O vacancy with added NH near the interface of amorphous HfO<sub>2</sub> on amorphous In<sub>2</sub>O<sub>3</sub>, depth in a-In<sub>2</sub>O<sub>3</sub> = 6.5 Å, relative to interface 1 | HISS (remark: one site in one model; a lower structure may be missing; the passivant doesn't stay bonded at the defect; not checked against measurements) | ΔE<sub>pass</sub> vs. gas-phase N<sub>2</sub> and H<sub>2</sub> molecules, negative if exothermic, E<sub>F</sub> at the mid-gap of a-In<sub>2</sub>O<sub>3</sub>: 0.74 eV | passivation reaction energy using NH<sub>3</sub> as the source and giving off H<sub>2</sub> (negative for exothermic), with E<sub>F</sub> at mid-gap of amorphous In<sub>2</sub>O<sub>3</sub>: 1.97 eV
Si dangling bond (backed by three O) with added NH2 near the interface of SiO2 on Si(001), depth in a-SiO<sub>2</sub> = 3.1 Å, relative to interface 1 | HISS (remark: one site in one model; the site was built around H, so may be tight; a lower structure may be missing; not checked against measurements) | passivation reaction energy (negative if exothermic) exchanging atoms with N2 molecules and H2 molecules (Fermi level at mid-gap of Si): -4.02 eV | energy change on passivation by NH<sub>3</sub>, giving off 1/2 H<sub>2</sub>, with the Fermi level at the centre of the silicon band gap (negative if energy is released): -2.79 eV